formula, space group, functional, result
ThTiO4, I41/amd, DFT-r2SCAN, hole mass (in the ab plane) 1.0 m_e; hole mass (along c) 1.9 m_e
Co1 K2 Se2, Ibam, r2SCAN+rVV10, hole mass (along c) 1.1 m_e; hole mass (along a) 16 m_e
Br4 K2 O2 U1, C2/m, r2SCAN+rVV10, hole mass (at 19° from [101]) 0.79 m_e; hole mass (along b) 31 m_e
Ce2PuTaN6, P21/c, DFT-r2SCAN, hole mass (along b) 1.9 m_e; hole mass (at 11° from a) 2.3 m_e; hole mass (at 11° from the normal to the ab plane) 3.9 m_e